Q: What does PBEsol ΔSCF on r2SCAN+rVV10 geometries give for a C atom (in C3H8N; bonded to 3 H and N; one of 2 alike) of reacted Hf(NEtMe)4 (split into C6H16HfN2 (on O and Si) and 2 × C3H8N (on Si)) on SiO2 (amorphous, dried, strained and exposed Si, free OH: 1.4/nm²) (adsorbate coverage of 0.69 per nm²) (remark: not checked against measurements; one small patch, and a learned potential made the glass; the surface is metastable, as it has a lower form; other products may be lower)?
A: The core-level C 1s binding-energy shift relative to C bonded to 3 H and N in gaseous Hf(NEtMe)4, a mean over 4 such atoms is 0.09 eV.

Task: estimate the HSE result for vanadium at the titanium position in tetragonal SrTiO3 (charge -1, spin 1, about C1 symmetry, nucleus: O with 1 Ti at 1.84 Å, 1 V at 2.03 Å and 2 Sr at 2.67 to 2.69 Å, 2.03 Å from the atom with the most spin) (remark: some of the distortion may be the host's own).
Answer: PAW-sphere p spin population of the atom -0.003 electrons

Q: What does HSE give for indium at the hafnium position complexed with a copper interstitial in m-HfO2 (charge +1, spin 1/2, about C1 symmetry, nucleus: O with 1 Cu at 1.90 Å, 2 Hf at 2.09 to 2.17 Å and 1 In at 2.25 Å, 1.9 Å from the atom with the most spin)?
A: The PAW-sphere p spin population of the atom is 0.077 electrons.

Q: What does harmonic transition-state theory on optB88-vdW//rev-vdW-DF2 give for the reaction Ir(EtCp)(chd)* → Ir(chd)* + (EtCp)* on Ir(111) precovered with 7.4 O per nm² (1.61 nm² cell, chd: 1,3-cyclohexadiene) (remark: the same calculation in rev-vdW-DF2 missed its lab check on clean surfaces' barriers; any barrier to entering the layer is left out; only an estimate, as no saddle converged; may be too fast, as any rise to the separated fragments isn't counted)?
A: The log10 of the reactive uptake coefficient at 300 °C, excluding site blocking by the layer is -0.4.

Task: estimate the HSE result for an added C atom (bonded to 1 O at 1.12 Å; 3.5 Å into the amorphous SiO2 from the interface) at interstitial C (charge +1; spin moment 1 μB; 3.5 Å into the amorphous SiO2 from the interface) in a stack of SiO2/4H-SiC(1-100) stack (remark: one small model of the interface; atoms move off their sites).
Answer: ground-state C partial charge from intrinsic atomic orbitals 0.23 e

Q: What does r2SCAN ΔSCF on r2SCAN+rVV10 geometries give for a Si atom (bonded to 2 H, and to 3 Co of the surface; one of 2 alike) of intact adsorbed Si2H6 on clean Co(0001) surface (adsorbate coverage of 1.19 per nm²) (remark: not checked against measurements; partly dissociated, with a bond stretched by over 18%; at best metastable, as a reacted form is lower)?
A: The work-function-corrected Si 2p3/2 BE shift (adsorbate-free surface Φ added) relative to Si bonded to 3 H and Si in gas-phase Si2H6 is -1.75 eV, the initial-state contribution to the Si 2p3/2 core-level shift relative to Si bonded to 3 H and Si in gas-phase Si2H6 (work function of the adsorbate-free surface added) is 1.44 eV and the screening contribution to the Si 2p3/2 binding energy shift with respect to Si bound to 3 H and Si in gaseous Si2H6 (adsorbate-free surface work function added) is -3.19 eV.

Task: estimate the LAK on r2SCAN geometries result for a Ga atom (bonded to 4 O; 3.26 Å from the defect) at interstitial H (charge -1; as a hydroxyl; nearest metals Zn at 2.3 Å, Zn at 2.5 Å, Zn at 2.5 Å, Zn at 2.6 Å and Ga at 2.9 Å) in amorphous InGaZnO_x (In/Ga/Zn molar ratio 1/1/4) (remark: such values missed their lab check; a learned potential made the glass; it may ionize in a larger cell; metals trap two of the electrons, and in HSE06 such forms are almost never as stable as charge +1; includes a lasting rearrangement of the glass).
Answer: ⁷¹Ga QCC (C_Q) -20.0 MHz

Q: What does rev-vdW-DF2 give for a bilayer of GaSe-type Ga2SSe (S-Ga-Ga-Se from the bottom) on GaSe in AbbA CaaC stacking (atomic planes listed from the bottom, A/B/C for anions, layers strained to share one in-plane unit cell) (remark: not checked against measurements)?
A: The electrostatic potential of the top vacuum region relative to the bottom one is 251.1 mV, the interlayer shear phonon frequency with the layers treated as rigid is 13.6 cm⁻¹ and the layer-breathing mode (LBM) frequency for rigid layers is 25.7 cm⁻¹.

Q: What does rev-vdW-DF2 give for SiCl4* → SiCl3* + Cl* on Mo3Si(110), Si-terminated, 3.7 N(CH3)2 nm⁻² precoverage (1.35 nm² of surface per periodic cell) (remark: the search may have missed a lower arrangement of the layer; DFT didn't follow the whole path)?
A: The Si-Cl bond length in the transition state (breaking bond) is 2.13 Å, the imaginary frequency of the transition state (magnitude, rigid slab) is 108 cm⁻¹, the total net Bader charge of the adsorbed species in the TS geometry is -0.24 e and the zero-point energy correction to the forward activation energy is -0.02 eV.

Task: estimate the DD-r2SCAN result for an iron interstitial in sapphire (Al2O3) (spin state with total moment 2 μB for defect charge +4 and 1 μB for defect charge +3) (remark: an unsure charge correction; such barriers missed their lab check, and real ones can be far lower).
Answer: hole capture barrier Eb (classical, CCD, initial charge state q = +3) 0.00 eV and Marcus activation energy for hole capture by the defect in charge state +3 0.00 eV

Q: What does HSE give for boron at the silicon position complexed with fluorine at the carbon position in 4H-SiC (4H polytype, charge +1, spin 1/2, on the hexagonal site of Si and the quasi-cubic site of C, about C1 symmetry, nucleus: F with 2 Si at 1.83 to 1.85 Å, part of the defect, 2.57 Å from the atom with the most spin) (remark: this charge is never the stable one)?
A: The Voronoi spin population of the atom is 0.107 electrons, the local s-channel spin population (PAW-sphere projection) is 0.014 electrons and the PAW-sphere p spin population of the atom is 0.018 electrons.

Q: What does r²SCAN give for t-phase Hf0.5Zr0.5O2 (space group P42/nmc) with 3.12 cation% Ge and 3.12 cation% Ce (cell and ions relaxed to zero stress, single Hf15Zr15GeCeO64 SQS cell) (remark: not checked against measurements)?
A: The mean electronic dielectric constant is 4.94.

Task: estimate the LAK on r2SCAN geometries result for an O atom (bonded to 2 Ga and 2 Zn at 1.85 to 2.15 Å) (the lower in coupling of 2 such) in amorphous Ga-Zn oxide (Ga:Zn = 1:1) (defect-free, quenched sample 3) (remark: such values missed their lab check; a learned potential made the glass).
Answer: ¹⁷O C_Q -2.59 MHz

Task: estimate the RPBE//r2SCAN+rVV10 result for the reaction AlBr* + F* + SiBr4(g) → AlBr2* + SiFBr3(g) at a top Al atom (originally bonded to 6 F) on (01-12) surface of α-AlF3 at its hexacoordinate site (simulation cell with a 1.92 nm² cross-section parallel to the surface) (remark: not checked against measurements; a state may be metastable).
Answer: reaction energy for uptake of the ligand 0.77 eV

Task: estimate the r2SCAN+rVV10 result for one N atom on free-standing monolayer h-BN with a vacancy cluster of one B and its three nearest neighbours (at the saddle point for passage through the sheet) (remark: bonds of the sheet break open; changing places with one of the sheet's atoms may be far easier).
Answer: highest harmonic vibrational frequency of the guest (sheet fixed) 1123 cm⁻¹, harmonic frequency of the adsorbate's 2nd highest mode (frozen substrate) 663 cm⁻¹ and ω_harm of the guest (3rd highest mode, frozen sheet) 143 cm⁻¹

Task: estimate the HSE06 + one-dimensional multiphonon theory result for zirconium at the magnesium position in MgO (spin state with total moment 0 μB for defect charge +2 and 1 μB for defect charge +1) (remark: the carrier changes its orbital on the way; from an extrapolated curve; other routes probably dominate; such values missed their lab check badly, and real capture can be far faster).
Answer: direct multiphonon-emission cross section for conduction-band electron capture at 300 K, q = +2 1.1e-17 cm², direct multiphonon-emission cross section for conduction-band electron capture at 150 K, q = +2 2.2e-17 cm², direct multiphonon-emission cross section for conduction-band electron capture at 450 K, q = +2 7.3e-18 cm², nonradiative electron capture coefficient at 300 K, direct multiphonon emission, for a center initially in charge state +2 2.1e-10 cm³/s and activation energy of the electron capture cross-section near 300 K, charge state +2 -0.03 eV

Q: What does r²SCAN give for boron at the gallium position complexed with manganese at the gallium position in GaN (energetically preferred configuration in each charge state) (remark: not checked against measurements)?
A: The lowest principal elastic dipole moment at charge -1 and EF = Ev (positive sign: defect expands the lattice) is -14.0 eV, the intermediate principal value of the force dipole tensor (elastic dipole, positive for dilation of the crystal) in the -1 charge state, EF at the valence band top is -10.5 eV and the most positive principal value of the elastic dipole tensor for charge state -1, Fermi level pinned at the VBM (positive for an expansive defect) is -10.2 eV.

Task: estimate the PBEsol on r2SCAN geometries result for Ir migration by the interstitial mechanism in W2C in P-31m (remark: not checked against measurements).
Answer: activation energy for migration within the (001) plane 1.26 eV, Em (3D) 2.55 eV and solution energy at the highest saddle point, relative to bulk Ir 6.18 eV

Task: estimate the r2SCAN ΔSCF result for an O atom (neighbours Zn at 1.92 Å (which has 4 O), Zn at 2.00 Å (5 O), In at 2.02 Å (4 O); 2.41 Å from the defect) at an O vacancy with one H 2.9 Å away (charge -1; as H on metal; the missing O was bonded to 1 Ga and 2 Zn; the metals nearest to the vacant site are Ga at 1.5 Å, Zn at 1.7 Å, Zn at 1.8 Å, Zn at 2.7 Å and Ga at 3.3 Å) in amorphous InGaZnO_x (In/Ga/Zn molar ratio 1/3/6) (remark: not checked against measurements; a learned potential made the glass; metals trap two of the electrons, and in HSE06 such forms are almost never as stable as charge +1; without the cell's charged background, about 0.2 eV higher per unit of positive charge).
Answer: O 1s core-level shift (CLS) from the mean O binding energy in the pristine film -0.67 eV

Task: estimate the HISS result for a Ge vacancy near the GeO2/Ge(001) interface (0.9 Å into the Ge from interface 1, at a site bonded to 2 Ge + 2 O, Fermi level at the VBM of Ge, against Ge) (remark: one site in one model; the defect moves or rebonds away from this site; includes a wider rearrangement of the stack; not converged with the cell's size; not checked against measurements).
Answer: ΔHf (q = 0) 1.59 eV

Q: What does PBEsol on rescaled r2SCAN geometries give for brittle cleavage on a (100) plane containing an interstitial nitrogen layer in Cu in Fm-3m (Γ_N = 3.92 nm⁻² (1 per 4 primitive 2D cells), cell charge q = 0, cleaved between atomic planes spaced by 1.79 Å) (remark: not checked against measurements)?
A: The change in relaxed work of separation per N atom (bulk-to-surface segregation energy, negative if embrittling) is -1.68 eV, the relaxed (W_sep − W_sep,pure)/W_sep,pure is -29.1 % and the relaxed work of separation W_sep (both surfaces combined) is 2.58 J/m².

Task: estimate the r2SCAN+rVV10//rev-vdW-DF2 result for the reaction CH3CH2I* → C2H5* + I* on Ru(0001) precovered with 1.9 (EtCp) per nm² (1.59 nm² cell) (remark: not checked against measurements).
Answer: reaction energy with each species adsorbed separately -1.58 eV

Task: estimate the rev-vdW-DF2 result for Si/Ti-terminated TiSi(210) with one Ti atom 5.1 Å below the surface replaced by Pt (lattice parameters b < c < a).
Answer: signed vertical distance of Pt above the clean slab's top atoms -5.14 Å, Pt off-centering distance 0.08 Å, minimum Pt–Si interatomic distance 2.50 Å, Bader charge on Pt -1.05 e and largest atomic displacement in the host lattice 0.06 Å

Task: estimate the transition-state theory with Eckart tunneling on ωB97M-V//ωB97X-D3(BJ) result for the gas-phase abstraction Rh(EtCp)(chd) + OH → Rh(cyclo[C(CH2CH2)CHCHCHCH])(chd) + H2O (chd: 1,3-cyclohexadiene) (remark: not checked against measurements; overstated, as the saddle lies below the reactants).
Answer: log10(k∞/cm³ molecule⁻¹ s⁻¹) at 100 °C -12.9, log10(k∞/cm³ molecule⁻¹ s⁻¹) at 200 °C -13.0, log10(k∞/cm³ molecule⁻¹ s⁻¹) at 300 °C -13.0 and log10(k∞/cm³ molecule⁻¹ s⁻¹) at 400 °C -13.0

Task: estimate the r²SCAN result for an H atom (of a hydroxyl; nearest O at 0.974 and 2.15 Å; its O has Zn at 1.97 Å (which has 4 O), In at 2.10 Å (5 O)) at an O vacancy holding two H (charge +2; as one H on metal and a hydroxyl; the missing O was bonded to 3 In and 1 Zn; nearest metals Zn at 1.9 Å, In at 2.1 Å, In at 2.2 Å, Ga at 3.7 Å and In at 3.8 Å) in amorphous InGaZnO_x (In/Ga/Zn molar ratio 2/1/2) (remark: such values missed their lab check, which had only other elements; a learned potential made the glass).
Answer: C_Q (e²qQ/h) of ²H 0.274 MHz and quadrupole asymmetry parameter η 0.07

Task: estimate the r2SCAN ΔSCF result for a Si atom (bonded to 2 O at 1.66 to 1.75 Å, 1 N at 1.90 Å and 1 Ti at 2.57 Å; 3.4 Å from the defect's centre; 2.0 Å into the amorphous SiO2 from the electrode's outer plane) at F on O's site (2.0 Å into the amorphous SiO2 from the electrode's outer plane) in a stack of amorphous SiO2 between TiN(001) electrodes with 1.7 more O per nm² (remark: atoms' shifts narrowly missed their lab check; one small model of the interface; the frozen core made Si's shifts 12% too large in test molecules).
Answer: Si 2p binding energy shift with respect to the same atom without the defect -1.70 eV

Task: estimate the rev-vdW-DF2 result for the reaction C2H2* → 2 CH* on Al/Cu-terminated θ-CuAl2(101) (remark: this method missed its lab check; the saddle has no imaginary mode on a rigid slab).
Answer: forward activation barrier from the adsorbed reactant 1.64 eV and transition-state level on the energy profile, with the gas-phase reactant as zero -0.37 eV

Task: estimate the B3LYP-D4/C-PCM result for the first transition state in the aqueous cleavage of the Si-O bond of Si(OH)-O at a corner of the cube Si8O12, whose other corners bear H (a cluster model of SiO2) by HF (3 further explicit waters, etchant at 1 mol/L, associative path; at this point: Si-F forms and H transfer).
Answer: Si–O distance to the leaving group 1.704 Å, imag. freq. (abs. value) 203 cm⁻¹, Si···F distance for the bond being formed 1.904 Å and forming bond–leaving group bond angle 177 °

Q: What does r²SCAN give for an O atom (bonded to 2 In and 1 Ga; to 2 In and 2 Ga without the defect; 3.62 Å from the defect) at interstitial H (charge -1; as a hydroxyl; nearest metals Ga at 2.3 Å, In at 2.3 Å, In at 2.6 Å, In at 2.9 Å and Ga at 2.9 Å) in amorphous In-Ga-Zn oxide (In:Ga:Zn = 3:2:1) (remark: not checked against measurements; a learned potential made the glass; it may ionize in a larger cell; metals trap two of the electrons, and in HSE06 such forms are almost never as stable as charge +1; without the cell's charged background, about 0.2 eV higher per unit of positive charge; with the core hole its sign may differ)?
A: The initial-state oxygen 1s core-electron binding energy minus its mean value in the film without defects is 0.12 eV and the initial-state O 1s core-level binding energy shift relative to the same atom in the defect-free structure is 0.00 eV.

Q: What does PBEsol on HSE06 geometries give for lanthanum at the zirconium position complexed with tantalum at the hafnium position in ordered Hf0.5Zr0.5O2 in Pc (polar orthorhombic, layer-by-layer Hf/Zr ordering on (001), defect charge -1, total spin 1/2, defect point group ≈ C1)?
A: The total spin population on the Hf atoms is 0.03 electrons, the total spin population on the La atoms is 0.00 electrons, the total spin population on the O atoms is 0.26 electrons, the total spin population on the Ta atoms is 0.54 electrons and the total spin population on the Zr atoms is 0.17 electrons.

Q: What does harmonic transition-state theory on optB88-vdW//rev-vdW-DF2 give for the reaction Rh(C2H4)2(acac)* → Rh(CH3C(O)CHC(CH2)O)(C2H4)2* + H* on Rh(111) precovered with 10.2 Si per nm² (1.57 nm² cell, acac: acetylacetonate) (remark: the same calculation in rev-vdW-DF2 missed its lab check on clean surfaces' barriers; the surface itself rearranges; a bond is so stretched that an adsorbate may be little more than its pieces; an adsorbed state may be short-lived; may be too fast, as any rise to the separated fragments isn't counted)?
A: The base-10 logarithm of the forward reaction rate constant in s⁻¹ at 200 °C is 2.3, the base-10 logarithm of the forward reaction rate constant in s⁻¹ at 300 °C is 4.1 and the base-10 logarithm of the forward reaction rate constant in s⁻¹ at 400 °C is 5.5.

Q: What does HISS give for an O vacancy with extra SH, near the a-SiO2/a-InGaZnO4 interface (depth in a-InGaZnO4 = 1.3 Å, relative to interface 1) (remark: one site in one model; the passivant doesn't stay bonded at the defect; includes a wider rearrangement of the stack; not checked against measurements)?
A: The binding energy of SH at the defect relative to a free SH radical (positive if bound), same charge +1 before and after is 3.99 eV and the binding energy of SH relative to the free radical (Fermi energy at the a-InGaZnO4 conduction-band minimum, positive if favourable) is 3.11 eV.